Calculated properties

Ag₂KPO₃S (Cm, #8) was studied in LDA (remark: doubtful: it includes the strain energy of another functional's geometry), where its ΔH_f equals -1.43 eV atom⁻¹.